Simulation summary

[DFT-r2SCAN] amorphous In-Zn-O with In:Zn = 1:2, Zn atom (bonded to 4 O; 3.44 Å from the defect) at an O vacancy holding two H (charge +2; as one H on metal and a hydroxyl; the missing O was bonded to 2 In and 2 Zn; nearest metals Zn at 1.9 Å, In at 2.0 Å, In at 2.3 Å, Zn at 3.0 Å and Zn at 3.5 Å) (remark: not checked against measurements; a learned potential made the glass; without the cell's charged background, about 0.2 eV higher per unit of positive charge; with the core hole its sign may differ): initial-state Zn 1s binding energy relative to the average for zinc in the defect-free film = -0.07 eV, initial-state ΔBE(Zn 1s) vs. the same atom without the defect = -0.03 eV
[DFT-r2SCAN] amorphous Ga-Zn oxide (Ga:Zn = 1:2), Zn atom (bonded to 4 O; 3.34 Å from the defect) at an O vacancy (charge +2; the missing O was bonded to 4 Zn; nearest metals Zn at 2.1 Å, Zn at 2.4 Å, Zn at 2.5 Å, Zn at 2.9 Å and Ga at 3.0 Å) (remark: not checked against measurements; a learned potential made the glass; includes a lasting rearrangement of the glass; without the cell's charged background, about 0.2 eV higher per unit of positive charge; with the core hole its sign may differ): initial-state Zn 1s binding energy relative to the average for zinc in the defect-free film = -0.33 eV, initial-state ΔBE(Zn 1s) vs. the same atom without the defect = -0.09 eV
[DFT-r2SCAN] non-crystalline In–Ga–Zn oxide with [In]:[Ga]:[Zn] = 1:1:2, Zn atom (bonded to 4 O; 3.39 Å from the defect) at interstitial H (charge -1; as H on metal; nearest metals Zn at 1.7 Å, In at 2.0 Å, Zn at 2.5 Å, Ga at 3.1 Å and Zn at 3.1 Å) (remark: not checked against measurements; a learned potential made the glass; usually not the lowest form at this charge; without the cell's charged background, about 0.2 eV higher per unit of positive charge; with the core hole its sign may differ): initial-state Zn 1s binding energy relative to the average for zinc in the defect-free film = -0.01 eV, initial-state ΔBE(Zn 1s) vs. the same atom without the defect = -0.06 eV
[DFT-r2SCAN] amorphous In-Ga-Zn oxide (In:Ga:Zn = 2:2:1), Zn atom (bonded to 4 O; 2.84 Å from the defect) at interstitial H (charge +1; as a hydroxyl; nearest metals Ga at 2.5 Å, In at 2.7 Å, Ga at 2.8 Å, Zn at 2.8 Å and In at 2.9 Å) (remark: not checked against measurements; a learned potential made the glass; without the cell's charged background, about 0.2 eV higher per unit of positive charge; with the core hole its sign may differ): initial-state Zn 1s binding energy relative to the average for zinc in the defect-free film = -0.45 eV, initial-state ΔBE(Zn 1s) vs. the same atom without the defect = 0.06 eV
[DFT-r2SCAN] low-density a-InGaZnO4 (ρ = 5.24 g/cm³), Zn atom (bonded to 4 O; 3.46 Å from the defect) at an O vacancy (charge +2; the missing O was bonded to 1 In and 2 Ga; nearest metals Ga at 1.9 Å, Ga at 2.0 Å, In at 2.6 Å, In at 3.0 Å and Zn at 3.5 Å) (remark: not checked against measurements; a learned potential made the glass; without the cell's charged background, about 0.2 eV higher per unit of positive charge; with the core hole its sign may differ): initial-state Zn 1s binding energy relative to the average for zinc in the defect-free film = 0.49 eV, initial-state ΔBE(Zn 1s) vs. the same atom without the defect = 0.60 eV
[DFT-r2SCAN] amorphous In-Zn oxide (In:Zn = 1:5), Zn atom (bonded to 4 O; 3.89 Å from the defect) at an O vacancy holding two H (charge +2; as one H on metal and a hydroxyl; the missing O was bonded to 3 In; nearest metals In at 2.1 Å, In at 2.2 Å, In at 2.9 Å, Zn at 3.5 Å and In at 3.6 Å) (remark: not checked against measurements; a learned potential made the glass; without the cell's charged background, about 0.2 eV higher per unit of positive charge; with the core hole its sign may differ): initial-state Zn 1s binding energy relative to the average for zinc in the defect-free film = 0.18 eV, initial-state ΔBE(Zn 1s) vs. the same atom without the defect = 0.15 eV
[DFT-r2SCAN] non-crystalline In–Ga–Zn oxide with [In]:[Ga]:[Zn] = 3:1:1, Zn atom (bonded to 4 O; 3.90 Å from the defect) at interstitial H (charge -1; as H on metal; nearest metals Ga at 1.7 Å, In at 1.8 Å, Zn at 2.7 Å, In at 3.2 Å and In at 3.3 Å) (remark: not checked against measurements; a learned potential made the glass; usually not the lowest form at this charge; without the cell's charged background, about 0.2 eV higher per unit of positive charge; with the core hole its sign may differ): initial-state Zn 1s binding energy relative to the average for zinc in the defect-free film = 0.08 eV, initial-state ΔBE(Zn 1s) vs. the same atom without the defect = -0.06 eV
[DFT-r2SCAN] amorphous In-Ga-Zn oxide (In:Ga:Zn = 2:1:1), Zn atom (bonded to 4 O; to 5 O without the defect; 3.20 Å from the defect) at interstitial H (charge -1; as H on metal; nearest metals Zn at 1.6 Å, Zn at 1.7 Å, In at 2.6 Å, Ga at 2.9 Å and Zn at 3.2 Å) (remark: not checked against measurements; a learned potential made the glass; usually not the lowest form at this charge; includes a lasting rearrangement of the glass; without the cell's charged background, about 0.2 eV higher per unit of positive charge; with the core hole its sign may differ): initial-state Zn 1s binding energy relative to the average for zinc in the defect-free film = -0.10 eV, initial-state ΔBE(Zn 1s) vs. the same atom without the defect = -0.12 eV
[DFT-r2SCAN] non-crystalline In–Ga–Zn oxide with [In]:[Ga]:[Zn] = 3:1:2, Zn atom (bonded to 4 O; 2.90 Å from the defect) at an O vacancy (charge +2; the missing O was bonded to 3 In and 1 Zn; nearest metals In at 2.4 Å, In at 2.4 Å, In at 2.4 Å, Zn at 2.9 Å and In at 3.2 Å) (remark: not checked against measurements; a learned potential made the glass; without the cell's charged background, about 0.2 eV higher per unit of positive charge; with the core hole its sign may differ): initial-state Zn 1s binding energy relative to the average for zinc in the defect-free film = 0.28 eV, initial-state ΔBE(Zn 1s) vs. the same atom without the defect = -0.08 eV
[DFT-r2SCAN] amorphous Ga-Zn-O with Ga:Zn = 1:1, Zn atom (bonded to 4 O; 3.71 Å from the defect) at an O vacancy holding one H (charge +1; as H on metal; the missing O was bonded to 2 Ga and 1 Zn; nearest metals Zn at 1.9 Å, Ga at 2.1 Å, Ga at 2.2 Å, Ga at 3.2 Å and Zn at 3.2 Å) (remark: not checked against measurements; a learned potential made the glass; without the cell's charged background, about 0.2 eV higher per unit of positive charge; with the core hole its sign may differ): initial-state Zn 1s binding energy relative to the average for zinc in the defect-free film = -0.14 eV, initial-state ΔBE(Zn 1s) vs. the same atom without the defect = 0.20 eV
[DFT-r2SCAN] amorphous In-Zn-O with In:Zn = 2:1, Zn atom (neighbours O at 1.94, 1.95 and 1.97 Å; H at 1.78 Å; nearest metal Zn at 2.97 Å; 1.78 Å from the defect) at an O vacancy holding two H (charge 0; as two H on metals; the missing O was bonded to 2 In and 2 Zn; nearest metals In at 2.1 Å, Zn at 2.2 Å, Zn at 2.3 Å, In at 2.3 Å and Zn at 3.3 Å) (remark: not checked against measurements; a learned potential made the glass; with the core hole its sign may differ): initial-state Zn 1s binding energy relative to the average for zinc in the defect-free film = 0.48 eV, initial-state ΔBE(Zn 1s) vs. the same atom without the defect = 0.57 eV
[DFT-r2SCAN] non-crystalline In–Ga–Zn oxide with [In]:[Ga]:[Zn] = 1:3:2, Zn atom (neighbours O at 1.96, 2.00 and 2.03 Å; H at 1.66 Å; nearest metal Zn at 3.04 Å; 1.66 Å from the defect) at interstitial H (charge -1; as H on metal; nearest metals Zn at 1.7 Å, Zn at 1.7 Å, Ga at 2.8 Å, Ga at 3.0 Å and Ga at 3.4 Å) (remark: not checked against measurements; a learned potential made the glass; usually not the lowest form at this charge; without the cell's charged background, about 0.2 eV higher per unit of positive charge; with the core hole its sign may differ): initial-state Zn 1s binding energy relative to the average for zinc in the defect-free film = 0.62 eV, initial-state ΔBE(Zn 1s) vs. the same atom without the defect = 0.56 eV
[DFT-r2SCAN] non-crystalline In–Ga–Zn oxide with [In]:[Ga]:[Zn] = 1:1:4, Zn atom (bonded to 5 O; 3.52 Å from the defect) at an O vacancy holding one H (charge -1; as H on metal; the missing O was bonded to 4 Zn; nearest metals Zn at 1.5 Å, Zn at 1.7 Å, In at 2.1 Å, Zn at 2.7 Å and Zn at 3.3 Å) (remark: not checked against measurements; a learned potential made the glass; it may ionize in a larger cell; metals trap two of the electrons, and in HSE06 such forms are almost never as stable as charge +1; without the cell's charged background, about 0.2 eV higher per unit of positive charge; with the core hole its sign may differ): initial-state Zn 1s binding energy relative to the average for zinc in the defect-free film = -0.33 eV, initial-state ΔBE(Zn 1s) vs. the same atom without the defect = 0.13 eV
[DFT-r2SCAN] non-crystalline In–Ga–Zn oxide with [In]:[Ga]:[Zn] = 5:1:6, Zn atom (neighbours O at 2.02, 2.06, 2.06, 2.11 and 2.12 Å; nearest metal Zn at 2.81 Å), defect-free, quenched sample 3 (remark: not checked against measurements; a learned potential made the glass): initial-state Zn 1s binding energy relative to the average for zinc in the defect-free film = -0.15 eV
[DFT-r2SCAN] non-crystalline In–Ga–Zn oxide with [In]:[Ga]:[Zn] = 2:1:2, Zn atom (bonded to 5 O; 3.61 Å from the defect) at an O vacancy (charge 0; the missing O was bonded to 1 In, 1 Ga and 2 Zn; nearest metals Zn at 1.5 Å, Ga at 1.7 Å, In at 1.9 Å, Zn at 2.6 Å and Zn at 3.6 Å) (remark: not checked against measurements; a learned potential made the glass; with the core hole its sign may differ): initial-state Zn 1s binding energy relative to the average for zinc in the defect-free film = -0.32 eV, initial-state ΔBE(Zn 1s) vs. the same atom without the defect = -0.01 eV
[DFT-r2SCAN] amorphous In-Zn oxide (In:Zn = 1:3), Zn atom (bonded to 4 O; 3.35 Å from the defect) (the higher in shift of 2 such) at an O vacancy holding one H (charge +1; as H on metal; the missing O was bonded to 4 Zn; nearest metals Zn at 1.7 Å, Zn at 2.0 Å, Zn at 2.4 Å, Zn at 2.6 Å and Zn at 3.4 Å) (remark: not checked against measurements; a learned potential made the glass; includes a lasting rearrangement of the glass; without the cell's charged background, about 0.2 eV higher per unit of positive charge; with the core hole its sign may differ): initial-state Zn 1s binding energy relative to the average for zinc in the defect-free film = 0.13 eV, initial-state ΔBE(Zn 1s) vs. the same atom without the defect = 0.16 eV
[DFT-r2SCAN] non-crystalline In–Ga–Zn oxide with [In]:[Ga]:[Zn] = 5:1:3, Zn atom (bonded to 4 O; 3.74 Å from the defect) at an O vacancy holding two H (charge 0; as two H on metals; the missing O was bonded to 3 In and 1 Ga; nearest metals Ga at 1.9 Å, In at 2.3 Å, In at 2.3 Å, In at 2.4 Å and In at 3.5 Å) (remark: not checked against measurements; a learned potential made the glass; with the core hole its sign may differ): initial-state Zn 1s binding energy relative to the average for zinc in the defect-free film = 0.22 eV, initial-state ΔBE(Zn 1s) vs. the same atom without the defect = 0.20 eV
[DFT-r2SCAN] amorphous In-Ga-Zn oxide (In:Ga:Zn = 1:3:6), Zn atom (bonded to 4 O; 3.28 Å from the defect) at an O vacancy (charge 0; the missing O was bonded to 1 Ga and 3 Zn; nearest metals Ga at 1.6 Å, Zn at 1.6 Å, Zn at 1.9 Å, Zn at 2.5 Å and Zn at 3.3 Å) (remark: not checked against measurements; a learned potential made the glass; with the core hole its sign may differ): initial-state Zn 1s binding energy relative to the average for zinc in the defect-free film = -0.04 eV, initial-state ΔBE(Zn 1s) vs. the same atom without the defect = 0.04 eV
[DFT-r2SCAN] amorphous Ga-Zn-O with Ga:Zn = 1:5, Zn atom (bonded to 4 O; 3.24 Å from the defect) at interstitial H (charge -1; as H on metal; nearest metals Zn at 1.6 Å, Zn at 1.7 Å, Zn at 2.2 Å, Zn at 2.8 Å and Zn at 3.2 Å) (remark: not checked against measurements; a learned potential made the glass; usually not the lowest form at this charge; includes a lasting rearrangement of the glass; without the cell's charged background, about 0.2 eV higher per unit of positive charge; with the core hole its sign may differ): initial-state Zn 1s binding energy relative to the average for zinc in the defect-free film = -0.30 eV, initial-state ΔBE(Zn 1s) vs. the same atom without the defect = -0.08 eV
[DFT-r2SCAN] non-crystalline In–Ga–Zn oxide with [In]:[Ga]:[Zn] = 1:4:1, Zn atom (bonded to 5 O; 3.13 Å from the defect) at an O vacancy (charge 0; the missing O was bonded to 3 Ga; nearest metals Ga at 1.5 Å, Ga at 1.7 Å, Ga at 2.3 Å, Ga at 3.1 Å and Zn at 3.1 Å) (remark: not checked against measurements; a learned potential made the glass; with the core hole its sign may differ): initial-state Zn 1s binding energy relative to the average for zinc in the defect-free film = -0.20 eV, initial-state ΔBE(Zn 1s) vs. the same atom without the defect = -0.07 eV
[DFT-r2SCAN] non-crystalline In–Ga–Zn oxide with [In]:[Ga]:[Zn] = 1:2:1, Zn atom (bonded to 5 O; 3.29 Å from the defect) at an O vacancy holding two H (charge 0; as two H on metals; the missing O was bonded to 1 In, 2 Ga and 1 Zn; nearest metals Ga at 1.8 Å, Ga at 2.1 Å, In at 2.1 Å, Zn at 2.6 Å and Zn at 3.6 Å) (remark: not checked against measurements; a learned potential made the glass; with the core hole its sign may differ): initial-state Zn 1s binding energy relative to the average for zinc in the defect-free film = -0.29 eV, initial-state ΔBE(Zn 1s) vs. the same atom without the defect = -0.15 eV